Simulation summary

Compound  Space group  Method  Remark  Enthalpy of mixing ΔH_mix from the R3m end members GeSb2Te4 and GeBi2Te4 [meV atom⁻¹]
GeBiSbTe4  Cm  HSE06  doubtful: it includes the strain energy of another functional's geometry  1.149
Ge2BiSb3Te8  #8  rev-vdW-DF2  -  1.219